{"formula": "Cu", "sg": "Fm-3m", "case": "B-N pair (interstitial B and interstitial N), 108-site supercell, 3.85 Å apart, sharing 1 host neighbour, B beside 6 Cu, N beside 6 Cu", "xc": "PBEsol on rescaled r2SCAN geometries", "remark": "not checked against measurements; the lone B has another site of nearly the same energy", "E_b (positive if bound) [eV]": 0.140}